With GGA-PBE, we obtain for trigonal BaSr2MgGe2O8 in No. 164 (on the lattice of BaSr2MgSi2O8) a calculated minimum direct band gap of 4.022 eV.

Calculations on rhombohedral ordered CdSn0.5Ge0.5O3 in No. 146 (+1% biaxial strain in the (0001) plane, other dimensions held) with GGA-PBE yield a calculated minimum direct band gap of 0.446 eV.

Calculations on MgZn3S2Se2 in Pm with HSE06+D3(BJ) yield a calculated minimum direct band gap of 2.708 eV.

Calculations on gamma-Ge3N4 (+3% uniaxial strain along [001], other dimensions held) with GGA-PBEsol yield a calculated minimum direct band gap of 1.746 eV.

With GGA-PBE, we obtain for monoclinic Hg4GeS6 in No. 9 (+1.5% biaxial strain in the (001) plane) a calculated minimum direct band gap of 0.380 eV.

Calculations on RbLiSO4 in P63 with HSE06@PBE yield a calculated minimum direct band gap of 7.124 eV.

Calculations on AgAuF4 in I4/mcm with HSE06@PBE yield a calculated minimum direct band gap of 3.261 eV.

Calculations on rhombohedral Hf3Ge3N8 in No. 146 with GGA-PBEsol yield a calculated minimum direct band gap of 1.246 eV.

With HSE06@PBE, we obtain for trigonal ordered Mg0.25Cd0.25Zn0.5O in No. 156 (-2.25% biaxial strain in the (0001) plane, other dimensions held) a calculated minimum direct band gap of 1.921 eV.

Calculations on tetragonal ordered Sc0.75In0.25N in No. 139 with SCAN yield a calculated minimum direct band gap of 1.092 eV.

With GW (G₀W₀@PBE), we obtain for tetragonal BTiN2Cl in No. 119 a calculated minimum direct band gap of 2.530 eV.

With GW (G₀W₀@PBE), we obtain for orthorhombic MgGeO2 in No. 36 a calculated minimum direct band gap of 3.382 eV.